The etch step (*O)3Si(OH) + HF(g) + H2O(g) → (*O)2SiF(OH) + *OH + H2O(g) (HF breaking the Si-O back bond, with H2O as the proton's relay) on amorphous SiO<sub>2</sub> surface bearing 4.1 OH per square nanometre (at a site where one Si atom starts bonded to O at 1.59, O at 1.61, O at 1.64, O at 1.65 Å, 1.45 nm² cell) was studied in transition-state theory on r2SCAN+rVV10 (remark: this method missed its lab check on barriers; one patch of a glass that a learned potential made; one site of one small amorphous model; the surface is metastable, as it has a lower form), where its base-10 logarithm of the forward rate constant in s⁻¹ at 25 °C, with the adsorbed state as the initial state equals -4.0, its base-10 logarithm of the forward rate constant in s⁻¹ at 250 °C, with the adsorbed state as the initial state equals 2.4 and its base-10 logarithm of the forward rate constant in s⁻¹ at 600 °C, with the adsorbed state as the initial state equals 5.9.

the gas-phase reaction WBr5 + NH3 → WBr4(NH2) + HBr was studied in ωB97M(2)//PBE0-D3(BJ) (remark: not checked against measurements; spin-orbit coupling is treated only roughly; the barrier from the reactants' complex may be much higher), where its ΔH‡ (298 K), one step, relative to separated reactants equals 31.5 kJ mol⁻¹.